Calculated properties

formula & case & functional & remark & formation energy at the most stable site (charge +2) [eV] & formation energy at the most stable site (charge 0) [eV] \\
\hline
oxygen vacancy in amorphous InGaZnO$_4$ & Δμ = 0 relative to ½O$_2$, E$_F$ = CBM, sample 1 with 168 atoms & HSE06 & a learned potential made the glass; not checked against measurements & 2.06 & 2.29 \\
O vacancy in amorphous Ga–Zn–O with a cation ratio Ga:Zn of 2:1 & Δμ = 0 relative to ½O$_2$, E$_F$ = CBM, sample 3 with 168 atoms & HSE06 & a learned potential made the glass; not checked against measurements & 3.12 & 2.97 \\